[HSE06 on r2SCAN geometries] amorphous In-Zn oxide (In:Zn = 5:1), In atom (bonded to 6 O at 2.17 to 2.49 Å), defect-free, quenched sample 3 (remark: such values missed their lab check, which had only other elements; a learned potential made the glass): ¹¹⁵In NQCC (C_Q) = 216 MHz
[LAK on r2SCAN geometries] amorphous phase of In-Ga-Zn-O with 2:3:1 cation stoichiometry, In atom (bonded to 5 O; 3.97 Å from the defect) at interstitial H (charge +1; as a hydroxyl; nearest metals Ga at 2.4 Å, Ga at 2.5 Å, Ga at 2.6 Å, In at 2.8 Å and Zn at 2.8 Å) (remark: such values missed their lab check, which had only other elements; a learned potential made the glass): ¹¹⁵In NQCC (C_Q) = -267 MHz
[DFT-r2SCAN] amorphous indium gallium oxide with an atomic In:Ga ratio of 1:1, In atom (bonded to 5 O and 1 H; to 5 O without the defect; 2.12 Å from the defect) at an O vacancy holding two H (charge 0; as two H on metals; the missing O was bonded to 3 Ga; nearest metals Ga at 1.6 Å, Ga at 2.1 Å, Ga at 2.4 Å, In at 3.3 Å and Ga at 3.4 Å) (remark: such values missed their lab check, which had only other elements; a learned potential made the glass; includes a lasting rearrangement of the glass): ¹¹⁵In NQCC (C_Q) = -329 MHz, quadrupolar asymmetry = 0.23
[DFT-r2SCAN] amorphous indium gallium oxide with an atomic In:Ga ratio of 3:1, In atom (bonded to 6 O at 2.03 to 2.52 Å), defect-free, quenched sample 8 (remark: such values missed their lab check, which had only other elements; a learned potential made the glass): ¹¹⁵In NQCC (C_Q) = -372 MHz, quadrupolar asymmetry = 0.53
[DFT-r2SCAN] amorphous indium gallium oxide with an atomic In:Ga ratio of 2:1, In atom (bonded to 6 O; 2.55 Å from the defect) at interstitial H (charge +1; as a hydroxyl; nearest metals In at 2.5 Å, In at 2.6 Å, In at 2.8 Å, Ga at 2.8 Å and In at 3.1 Å) (remark: such values missed their lab check, which had only other elements; a learned potential made the glass): ¹¹⁵In NQCC (C_Q) = 111 MHz, quadrupolar asymmetry = 0.77
[DFT-r2SCAN] amorphous indium zinc oxide with an atomic In:Zn ratio of 2:1, In atom (bonded to 6 O; 3.83 Å from the defect) at interstitial H (charge -1; as a hydroxyl; nearest metals In at 2.4 Å, In at 2.5 Å, Zn at 2.6 Å, In at 2.7 Å and In at 2.8 Å) (remark: such values missed their lab check, which had only other elements; a learned potential made the glass; it may ionize in a larger cell; metals trap two of the electrons, and in HSE06 such forms are almost never as stable as charge +1; includes a lasting rearrangement of the glass; the sign means little, as η is near 1): ¹¹⁵In NQCC (C_Q) = -91 MHz, quadrupolar asymmetry = 0.95
[DFT-r2SCAN] amorphous indium zinc oxide with an atomic In:Zn ratio of 1:5, In atom (bonded to 5 O; 3.07 Å from the defect) at interstitial H (charge -1; as H on metal; nearest metals Zn at 1.6 Å, Zn at 1.7 Å, Zn at 2.4 Å, Zn at 2.5 Å and In at 3.1 Å) (remark: such values missed their lab check, which had only other elements; a learned potential made the glass; usually not the lowest form at this charge; the sign means little, as η is near 1): ¹¹⁵In NQCC (C_Q) = -109 MHz, quadrupolar asymmetry = 0.93
[DFT-r2SCAN] amorphous phase of In-Ga-Zn-O with 3:1:1 cation stoichiometry, In atom (bonded to 5 O at 2.06 to 2.18 Å), defect-free, quenched sample 6 (remark: such values missed their lab check, which had only other elements; a learned potential made the glass): ¹¹⁵In NQCC (C_Q) = 110 MHz, quadrupolar asymmetry = 0.81